Calculated properties

sodium gallium hydride (space group C222₁) was studied in r2SCAN meta-GGA, where its formation energy from the elements equals -0.2 eV atom⁻¹. Within DFT (PBE), Ca₆Cu₂Sn₇ intermetallic (space group C2/m) is found to have a formation energy from the elements of -0.6 eV atom⁻¹. lead carbonate (space group Pmmn) was studied in r2SCAN+rVV10, where its formation energy from the elements equals -1.5 eV atom⁻¹. Experiment gives PbCO3 (cerussite, Pnma) a formation enthalpy of -699.2 kJ/mol (298.15 K). Within r2SCAN+rVV10, pyrite-type PbO2 (space group Pa-3) is found to have a formation energy from the elements of -1.0 eV atom⁻¹. In experiments on PbO2 (tetragonal, P42/mnm), the formation enthalpy is -277.4 kJ/mol, or -0.9584 eV/atom (298 K). Within r2SCAN meta-GGA, LiCd₂ intermetallic (space group I4/mmm) is found to have a formation energy from the elements of -0.2 eV atom⁻¹. CsPb₃(B₃O₆)(SO₄)₂ (space group P3m1) was studied in r2SCAN+rVV10, where its formation energy from the elements equals -1.9 eV atom⁻¹. ScZnAl intermetallic (space group P4₁22) was studied in r2SCAN meta-GGA, where its formation energy from the elements equals -0.5 eV atom⁻¹. CdSn₂ intermetallic (space group P6/mmm) was studied in r2SCAN meta-GGA, where its formation energy from the elements equals 0.1 eV atom⁻¹. LuIr₃Be₂ intermetallic (space group P6/mmm) was studied in DFT (PBE), where its formation energy from the elements equals -0.6 eV atom⁻¹. Within r2SCAN+rVV10, Li₄Ag₂Ga intermetallic (space group Pmma) is found to have a formation energy from the elements of -0.1 eV atom⁻¹. Within DFT (PBE), double perovskite barium magnesium rhenium oxide is found to have a formation energy from the elements of -2.5 eV atom⁻¹. ordered Cs₀.₅Rb₀.₅TlI₃ (space group Fm-3m) was studied in r2SCAN+rVV10, where its formation energy from the elements equals -0.9 eV atom⁻¹. Rb₂PtSe₂ (rubidium platinum selenide) (space group Immm) was studied in vdW-DF-cx, where its formation energy from the elements equals -0.9 eV atom⁻¹. K₂Np₄O₁₃ (potassium neptunium oxide) (space group I4/mmm) was studied in r2SCAN meta-GGA, where its formation energy from the elements equals -2.8 eV atom⁻¹. CsMnH₃ (cesium manganese hydride) (space group P6₃/mmc) was studied in r2SCAN+rVV10, where its formation energy from the elements equals -0.2 eV atom⁻¹. MnV2O5 (space group Cc) was studied in r2SCAN+U, where its formation energy from the elements equals -2.4 eV atom⁻¹.